Calculations on the dissociation of adsorbed HCOOH into adsorbed CHOH and O on CO-precovered Ir(211) (9.1 CO per nm²) (slab area 1.09 × 10⁻¹⁴ cm² per cell) with r²SCAN+rVV10//rev-vdW-DF2 (remark: the same calculation in rev-vdW-DF2 missed its lab check on clean surfaces' barriers; the barrier may be too high, as the path starts above the reactants' lowest state) yield an energy barrier for the surface reaction from the adsorbed initial state of 1.47 eV, a reverse reaction barrier with respect to separately adsorbed products of 0.44 eV, an apparent activation energy relative to the gas-phase reactant of 0.58 eV and a difference in gas-referenced transition-state energy between the covered and clean surfaces (covered − clean) of 1.25 eV. With optB88-vdW//rev-vdW-DF2, we obtain for the fragmentation of surface-bound Al(CH3)3 into Al(CH3)2 and CH3 adsorbates on Al-terminated RuAl(100) after preadsorption of 5.6 × 10¹⁴ Cl atoms/cm² (slab area 1.07 × 10⁻¹⁴ cm² per cell) (remark: the same calculation in rev-vdW-DF2 missed its lab check on clean surfaces' barriers; the search may have missed a lower arrangement of the layer) an energy barrier for the surface reaction from the adsorbed initial state of 0.52 eV, a reverse reaction barrier with respect to separately adsorbed products of 0.73 eV, an apparent activation energy relative to the gas-phase reactant of -1.23 eV and a difference in gas-referenced transition-state energy between the covered and clean surfaces (covered − clean) of -0.66 eV. Calculations on the reaction CH3CH2OH* → CH3CH2O* + H* on Rh(111) precovered with 1.3 hfac per nm² (1.57 nm² cell, hfac: hexafluoroacetylacetonate) with rev-vdW-DF2 (remark: this method missed its lab check on clean surfaces' barriers) yield an energy barrier for the surface reaction from the adsorbed initial state of 1.13 eV and a reverse reaction barrier with respect to separately adsorbed products of 1.11 eV. With RPBE//rev-vdW-DF2, we obtain for Zn(C2H5)2* dissociation into Zn(C2H5)* and C2H5* on I-precovered Mo(110) (5.3 I/nm²) (slab area 1.12 × 10⁻¹⁴ cm² per cell) (remark: the reactant is unbound in this method, so this means little) an energy barrier for the surface reaction from the adsorbed initial state of 0.03 eV. Calculations on *HCOOH → *COOH + *H on Ru(10-15) predosed with oxygen to 8.9 atoms nm⁻² (slab area 1.35 × 10⁻¹⁴ cm² per cell) with rev-vdW-DF2 (remark: this method missed its lab check on clean surfaces' barriers; the layer rearranges into a higher form than its reference, and a lower one may exist; the search may have missed a lower arrangement of the layer) yield an energy barrier for the surface reaction from the adsorbed initial state of 0.99 eV and a reverse reaction barrier with respect to separately adsorbed products of 0.67 eV. Calculations on AlCl3* → AlCl2* + Cl* on NiAl(110) (Al/Ni-terminated) with 1.2 nm⁻² of preadsorbed N,N'-diisopropylacetamidinate (1.64 nm² cell, iPr-amd: N,N'-diisopropylacetamidinate) with RPBE//rev-vdW-DF2 (remark: the barrier may be too high, as the path starts above the reactants' lowest state; the reactant is unbound in this method, so this means little) yield an energy barrier for the surface reaction from the adsorbed initial state of 0.17 eV. With r²SCAN+rVV10//rev-vdW-DF2, we obtain for the reaction SiH3Cl* → SiH2Cl* + H* on Si-terminated NiSi2(111) precovered with 5.2 CH2CHCH2 per nm² (slab area 1.15 × 10⁻¹⁴ cm² per cell) (remark: the same calculation in rev-vdW-DF2 missed its lab check on clean surfaces' barriers; the surface itself rearranges; the layer has a lower arrangement that the search missed; the layer rearranges into a higher form than its reference, and a lower one may exist; the search may have missed a lower arrangement of the layer) an energy barrier for the surface reaction from the adsorbed initial state of 1.25 eV and a reverse reaction barrier with respect to separately adsorbed products of 2.25 eV. With r²SCAN+rVV10//rev-vdW-DF2, we obtain for the elementary step Al(N(CH3)2)3Br(ads) → Al(N(CH3)2)2Br(ads) + N(CH3)2(ads) on ZrAl3(110) (D0₂₃ structure, Al termination) (remark: the same calculation in rev-vdW-DF2 missed its lab check) an energy barrier for the surface reaction from the adsorbed initial state of 0.39 eV. Calculations on the reaction AlH3(N(CH3)3)* → AlH3* + N(CH3)3* on Al-terminated Al3Ti(110) precovered with 6.4 I per nm² (slab area 1.4 × 10⁻¹⁴ cm² per cell) with RPBE//rev-vdW-DF2 (remark: an adsorbed state may be short-lived; the layer has a lower arrangement that the search missed; only an estimate, as no saddle converged; the reactant is unbound in this method, so this means little) yield an energy barrier for the surface reaction from the adsorbed initial state of 0.44 eV. With r²SCAN+rVV10//rev-vdW-DF2, we obtain for the reaction CCCHCC* → CCCCC* + H* on Al/Co-terminated CoAl(110) precovered with 3.3 I per nm² (0.91 nm² cell) (remark: the same calculation in rev-vdW-DF2 missed its lab check on clean surfaces' barriers; the slab's lower magnetic state isn't used) an energy barrier for the surface reaction from the adsorbed initial state of 2.30 eV, a reverse reaction barrier with respect to separately adsorbed products of 1.80 eV and a difference in gas-referenced transition-state energy between the covered and clean surfaces (covered − clean) of 1.60 eV. Calculations on the reaction HfHCpCl* → HfCpCl* + H* on Hf/N-terminated HfN(100) with optB88-vdW//rev-vdW-DF2 (remark: the same calculation in rev-vdW-DF2 missed its lab check) yield an energy barrier for the surface reaction from the adsorbed initial state of 0.97 eV. Calculations on the reaction Ni(CH2CHCH2)(Cp)* → Ni(CH2CHCH2)* + (Cp)* on Ni/Si-terminated NiSi(111) precovered with 5.2 Cl per nm² (1.16 nm² cell) with rev-vdW-DF2 (remark: this method missed its lab check on clean surfaces' barriers; the saddle has no imaginary mode on a rigid slab; the layer rearranges into a higher form than its reference, and a lower one may exist; the search may have missed a lower arrangement of the layer; DFT didn't follow the whole path) yield an energy barrier for the surface reaction from the adsorbed initial state of 0.66 eV and an apparent activation energy relative to the gas-phase reactant of -0.03 eV. Calculations on the reaction TaF* → Ta* + F* on Si-terminated TaSi2(10-12) precovered with 3.9 Cl per nm² (slab area 1.53 × 10⁻¹⁴ cm² per cell) with rev-vdW-DF2 (remark: this method missed its lab check on clean surfaces' barriers) yield an energy barrier for the surface reaction from the adsorbed initial state of 1.32 eV and a difference in gas-referenced transition-state energy between the covered and clean surfaces (covered − clean) of 0.18 eV. With optB88-vdW//rev-vdW-DF2, we obtain for the surface reaction CH3CH(CH3)NCHCNCH(CH3)CH3_ads → CH3CH(CH3)NCHCNC(CH3)CH3_ads + H_ads on CoSi2(110), Co/Si termination (remark: the same calculation in rev-vdW-DF2 missed its lab check) an energy barrier for the surface reaction from the adsorbed initial state of 1.14 eV. Calculations on the formation of SiHI2* and H* from SiH2I2* on the Co/Si-terminated CoSi(100) slab with PF3 preadsorbed at a surface density of 4.3 nm⁻² (slab area 1.17 × 10⁻¹⁴ cm² per cell) with r²SCAN+rVV10//rev-vdW-DF2 (remark: the same calculation in rev-vdW-DF2 missed its lab check on clean surfaces' barriers; the slab's lower magnetic state isn't used) yield an energy barrier for the surface reaction from the adsorbed initial state of 0.15 eV, a reverse reaction barrier with respect to separately adsorbed products of 0.37 eV and an apparent activation energy relative to the gas-phase reactant of -0.91 eV.